r2SCAN+rVV10 predicts that the neutral point defect Sc$_{\mathrm{Ni}}$ in AuNi$_2$Sc in No. 123 (32-atom host supercell, chemical potentials taken from the elemental phases) has a defect formation enthalpy ΔH$_f$ of 1.11 eV. r²SCAN predicts that Ga$_2$Cu$_2$ScMg in No. 164 has a V/N of 16.0 Å³/atom. r²SCAN predicts that Ga$_2$PdLaSi (100) in No. 44 (film 6.3 angstroms in thickness) has an E$_{vac}$ − E$_F$ of 3.94 eV. r2SCAN+rVV10 predicts that the point defect Pd$_{\mathrm{Sb}}$ (5-fold site) in stibnite antimony trisulfide in No. 62 (1 out of 16) has a total spin magnetic moment of the cell of 1 μB and a largest atomic spin magnetic moment of 0.341 μB. optPBE-vdW gives the (11-20) surface of CoCuAl5 in R3m (5.6 Å film) a net spin moment of 0.15 Bohr magnetons per atom. r²SCAN gives the point defect In$_{\mathrm{Ga}}$ (12-fold site) in Ga$_3$Y$_7$N$_2$ in No. 10 (1 out of 6) a ΔE$_{sub}$ of -0.20 eV. HSEsol gives the point defect Ge$_{\mathrm{As}}$ in a sheet of AsP (with 6.25% germanium) a calculated energy of the lowest unoccupied state relative to the highest occupied state of 1.212 eV, a total spin magnetic moment of the cell of 1 μB and a largest atomic spin magnetic moment of 0.209 μB. GGA-PBEsol predicts that SnCd$_2$GeAs$_4$ (100) in No. 82 (film 12.0 angstroms in thickness) has a conduction band minimum below the vacuum level of 4.20 eV. r²SCAN predicts that Cu$_3$Ru$_2$NiCo in No. 44 has a V/N of 12.0 Å³/atom. GGA-PBEsol gives the neutral point defect V$_{\mathrm{Zr}}$ (15-fold site) in SnNiZr$_{10}$Sb$_4$ in No. 5 (supercell size: 32 atoms) a DOS within ~0.4 eV of E$_F$ of 0.916 states/eV per atom. HSE predicts that the neutral point defect V$_{\mathrm{Ge}}$ (site 3 of 3) in orthorhombic strontium digermanide (supercell size: 24 atoms) has a calculated energy of the lowest unoccupied state relative to the highest occupied state of 0.169 eV. GGA-PBEsol gives Zn$_5$Zr$_2$Sc (100) in No. 139 (film 6.6 angstroms in thickness) a DOS within ~0.2 eV of E$_F$ of 0.842 states/eV per atom. OFR2 gives a sheet of Pt3TeS5 in Cm (1 layer) (remark: doubtful) a valence band maximum below the vacuum level of 5.31 eV. r²SCAN predicts that PbHf$_3$ in No. 194 has a theoretical density of 14.03 g cm⁻³, an average nearest-neighbor distance of 3.114 Å, a unit cell dimension a of 6.290 Å, a lattice parameter c of 5.131 Å and an average distance from Pb to its 12 nearest neighbors of 3.151 Å. LDA predicts that the point defect Lu$_{\mathrm{U}}$ in Al$_2$Au$_2$U in No. 67 (1 out of 6) (remark: not the ground state; doubtful: it includes the strain energy of another functional's geometry) has a ΔE$_{sub}$ of -2.14 eV. MACE-MPA-0 (machine-learned potential) predicts that calcium diselenite (001) in No. 15 (film 5.4 angstroms in thickness) has a surface formation energy of 0.23 J/m2. HSE12 predicts that the point defect Si$_{\mathrm{Cd}}$ in orthorhombic cadmium stannate (1 out of 8) has a calculated largest energy gap near the Fermi level of 1.304 eV and a calculated energy of the lowest unoccupied state relative to the highest occupied state of 0.000 eV. HSE predicts that the neutral point defect V$_{\mathrm{Se}}$ (site 1 of 2) in Sn$_5$GeSe$_6$ in No. 12 (supercell size: 36 atoms) has a calculated energy of the lowest unoccupied state relative to the highest occupied state of 0.000 eV. r2SCAN+D3(BJ)-ATM predicts that TiScLa$_2$O$_6$ (010) in No. 14 (film 5.7 angstroms in thickness) (remark: doubtful: it includes the strain energy of another functional's geometry) has a surface formation energy of 1.35 J/m2. SG4 predicts that a neutral Y vacancy in La2YPt2 in P4/mbm (30-atom cell) has a DOS within ~0.4 eV of E$_F$ of 0.903 states/eV per atom. r2SCAN+rVV10 gives the point defect F$_{\mathrm{O}}$ (site 4 of 7) in ZrNa$_2$Ge$_2$O$_7$ in No. 2 (1 out of 14) (remark: doubtful: it includes the strain energy of another functional's geometry) a ΔE$_{sub}$ of 0.78 eV. SevenNet-l3i5 (machine-learned potential) gives TiIrPdCu in F-43m a heat of formation of -0.51 eV/atom. GGA-PBEsol gives Zn$_2$Ag$_2$TeO$_6$ (010) in No. 12 (film 4.6 angstroms in thickness) a conduction band minimum below the vacuum level of 4.31 eV. r2SCAN0 predicts that the neutral point defect N$_{\mathrm{P}}$ (site 2 of 3) in Ga$_6$NP$_3$As$_2$ in No. 1 (supercell size: 24 atoms) has a calculated largest energy gap near the Fermi level of 0.836 eV and a calculated energy of the lowest unoccupied state relative to the highest occupied state of 0.836 eV.